First-principles data

DFT (r2SCAN) predicts that monoclinic Rh7Sn3 (C2/m) has an average volume per atom of 15.5 Å³ per atom. DFT (PBEsol) predicts that orthorhombic As2GeTi4Zr2 (Amm2) ((001) plane strained biaxially by +3%, remaining dimensions unchanged) (remark: doubtful: the average over energy may be far from the value at the Fermi level itself, and can even change the other way) has a density of states within about 0.2 eV of the Fermi energy of 0.544 states/eV per atom. DFT (PBEsol) gives tetragonal GeMnSc (P4/nmm) an average volume per atom of 16.1 Å³ per atom. EAM (force field) predicts that tetragonal CoNi (P4/nmm) has an average volume per atom of 11.6 Å³ per atom. evGW@r²SCAN predicts that rhombohedral ordered Sr0.8Ca0.2Te (R-3m) has a calculated VBM–CBM gap of 2.96 eV. DFT (r2SCAN) predicts that tetragonal Al2Au5Ca2 (P4/mmm) ((100) plane strained biaxially by +1%, remaining dimensions unchanged) has an energy difference ΔE with respect to the unstrained lattice of 2.347 meV per atom and a mean in-plane normal stress in the tension-positive convention of 1.781 GPa. r²SCAN+D3(BJ) gives S (C2/c) (at 1.5 GPa) a calculated lowest direct bandgap of 1.713 eV. WC predicts that rhombohedral LiNi5 (R32) (treated as non-magnetic) (remark: doubtful: it includes the strain energy of another functional's geometry) has an E − E(FM start) of 32.68 meV per Ni atom. r²SCAN+D3(BJ) gives HfTaSnTe6 (P3m1) (+3% uniaxial strain along [11-20], other dimensions held) a density of states within about 0.2 eV of the Fermi energy of 0.419 states/eV per atom, an energy difference ΔE with respect to the unstrained lattice of 6.452 meV per atom and an axial stress under uniaxial loading (tensile positive) of 2.210 GPa. DFT (PBEsol) gives orthorhombic AgCu3Sn4Zr2 (C222) a formation energy from the elements of -0.06 eV atom⁻¹. DFT (r2SCAN) predicts that orthorhombic Ge3IrPt5 (Amm2) has a density of states within about 0.2 eV of the Fermi energy of 0.426 states/eV per atom. DFT (PBEsol) predicts that tetragonal Au2BCoMg (P4/mmm) has a net magnetization of 0.17 μB per atom. r²SCAN+D3(BJ) predicts that ZrTe2 (R-3m) has a density of states within about 0.2 eV of the Fermi energy of 0.218 states/eV per atom, an average Fermi velocity of 4.319 10⁵ m/s, a Voigt–Reuss–Hill shear modulus of 12.86 GPa, a VRH Young's modulus of 32.94 GPa, a second-order elastic constant C11 of 69.90 GPa and a second-order elastic constant C12 of 14.68 GPa. r²SCAN+rVV10 gives LiNbO3-type MgO3Ti (R3c) ((0001) plane strained biaxially by +2%, remaining dimensions unchanged) (remark: doubtful) an effective mass of electrons of 2.00 m_e. SevenNet-l3i5 (machine-learned potential) gives Al8Pb (I4/mmm) an average volume per atom of 18.5 Å³ per atom. hybrid DFT (HSE06) gives monoclinic ordered ScAsSe1.5Te1.5 (Pm) (under 4 GPa) a calculated VBM–CBM gap of 0.43 eV.